{"formula": "pristine GaAs(110)", "case": "B atom (bonded to 3 F, and to As of the surface) of intact adsorbed BF3, θ = 0.74 nm⁻²", "xc": "r²SCAN+rVV10", "shortest bond length B-F [Å]": 1.34, "longest bond length B-F [Å]": 1.38, "bond length B-As (to the surface) [Å]": 2.32, "height above the adsorbate-free surface's top heavy atom [Å]": 1.3}